Simulation summary

Task: estimate the HISS result for Ti on Hf's site in monoclinic HfO2 (space group P21/c) (net spin 1 μB at charge -1 and 2 μB at charge -2) (remark: such values missed their lab check).
Answer: relaxation energy in charge state -1, from the equilibrium geometry of charge state -2 1.05 eV, Huang–Rhys S of the final charge state -1 after a vertical transition at the geometry of charge state -2 17, ħΩ (charge -1, -1/-2 configuration coordinate) 56 meV, relaxation energy in charge state -2, from the equilibrium geometry of charge state -1 1.00 eV, Huang–Rhys S of the final charge state -2 after a vertical transition at the geometry of charge state -1 17 and ħΩ (charge -2, -1/-2 configuration coordinate) 52 meV

Q: What does DD-r2SCAN give for Re on Si's site in beta-Si3N4 (space group P63/m) (net spin 2 μB at charge -5 and 1 μB at charge -6) (remark: an unsure charge correction; such values missed their lab check)?
A: The relaxation energy in charge state -5, from the equilibrium geometry of charge state -6 is 0.76 eV, the Huang–Rhys S of the final charge state -5 after a vertical transition at the geometry of charge state -6 is 13, the ħΩ (charge -5, -5/-6 configuration coordinate) is 47 meV, the relaxation energy in charge state -6, from the equilibrium geometry of charge state -5 is 0.83 eV, the Huang–Rhys S of the final charge state -6 after a vertical transition at the geometry of charge state -5 is 14 and the ħΩ (charge -6, -5/-6 configuration coordinate) is 48 meV.

Task: estimate the DD-r2SCAN result for Sb_{Si}–V_{Si} in silicon (total magnetization (μB): 1 for q = 0, 0 for q = -1, metastable minimum for q = 0) (remark: the spin is unsure; may be a broken-symmetry spin state; it has rearranged away from the named sites; a lower electronic state was found; such values missed their lab check).
Answer: relaxation energy in charge state 0, from the equilibrium geometry of charge state -1 0.27 eV and relaxation energy in charge state -1, from the equilibrium geometry of charge state 0 0.53 eV

Task: estimate the hybrid DFT (HSE06) result for P on O's site in InGaZnO4 (space group P2/m) (with its cations ordered, on the O site with 2 Ga + 2 Zn neighbours at a mean 2.03 Å, net spin 1 μB at charge +2 and 0 μB at charge +1) (remark: one charge is never the lowest (negative U); such values missed their lab check).
Answer: relaxation energy in charge state +2, from the equilibrium geometry of charge state +1 0.93 eV, Huang–Rhys S of the final charge state +2 after a vertical transition at the geometry of charge state +1 32, ħΩ (charge +2, +2/+1 configuration coordinate) 24 meV, relaxation energy in charge state +1, from the equilibrium geometry of charge state +2 1.02 eV, Huang–Rhys S of the final charge state +1 after a vertical transition at the geometry of charge state +2 34 and ħΩ (charge +1, +2/+1 configuration coordinate) 25 meV

Q: What does hybrid DFT (HSE06) give for N_{Al} in aluminum nitride (total magnetization (μB): 2 for q = -2, 1 for q = -3, metastable minimum for q = -3) (remark: such values missed their lab check)?
A: The relaxation energy in charge state -2, from the equilibrium geometry of charge state -3 is 1.25 eV, the Huang–Rhys S of the final charge state -2 after a vertical transition at the geometry of charge state -3 is 33, the ħΩ (charge -2, -2/-3 configuration coordinate) is 33 meV, the relaxation energy in charge state -3, from the equilibrium geometry of charge state -2 is 1.60 eV, the Huang–Rhys S of the final charge state -3 after a vertical transition at the geometry of charge state -2 is 22 and the ħΩ (charge -3, -2/-3 configuration coordinate) is 69 meV.

Q: What does hybrid DFT (HSE06) give for interstitial Au in α-quartz SiO2 (space group P3221) (net spin 1 μB at charge 0 and 0 μB at charge -1, in a metastable form at charge 0) (remark: one charge is never the lowest (negative U); such values missed their lab check)?
A: The relaxation energy in charge state 0, from the equilibrium geometry of charge state -1 is 0.95 eV, the Huang–Rhys S of the final charge state 0 after a vertical transition at the geometry of charge state -1 is 28, the ħΩ (charge 0, 0/-1 configuration coordinate) is 25 meV, the relaxation energy in charge state -1, from the equilibrium geometry of charge state 0 is 1.02 eV, the Huang–Rhys S of the final charge state -1 after a vertical transition at the geometry of charge state 0 is 30 and the ħΩ (charge -1, 0/-1 configuration coordinate) is 25 meV.

Task: estimate the DFT (r2SCAN) result for Fᵢ in gallium nitride (N↑ − N↓ equivalent to 1 μB at q = 0 and 0 μB at q = -1) (remark: one charge is never the lowest (negative U); from an extrapolated curve; such values missed their lab check).
Answer: relaxation energy in charge state 0, from the equilibrium geometry of charge state -1 1.07 eV and Huang–Rhys S of the final charge state 0 after a vertical transition at the geometry of charge state -1 51

Task: estimate the DD-r2SCAN result for Ni_{In} in c-indium(III) oxide (6-coordinate In site, mean In–O bond length 2.18 Å, spin-only moments 1 μB (charge 0) and 2 μB (charge -1)) (remark: such values missed their lab check).
Answer: relaxation energy in charge state 0, from the equilibrium geometry of charge state -1 0.89 eV, Huang–Rhys S of the final charge state 0 after a vertical transition at the geometry of charge state -1 21, ħΩ (charge 0, 0/-1 configuration coordinate) 38 meV, relaxation energy in charge state -1, from the equilibrium geometry of charge state 0 1.17 eV, Huang–Rhys S of the final charge state -1 after a vertical transition at the geometry of charge state 0 29 and ħΩ (charge -1, 0/-1 configuration coordinate) 36 meV